{"compound": "wurtzite ZnO with Ge on 2.08% of the cation sites and compensating vacancies on 2.08% of the cation sites", "system": "stress-free, one quasi-random Zn46GeO48 cell", "method": "PBEsol", "remark": "not checked against measurements", "electromechanical coupling coefficient k_t² [%]": 6.9}
{"compound": "wurtzite ZnO doped with 50% Ca on the cation sites", "system": "cell and ions relaxed to zero stress, single Zn24Ca24O48 SQS cell", "method": "HSE06", "remark": "not checked against measurements", "electromechanical coupling coefficient k_t² [%]": 38.3}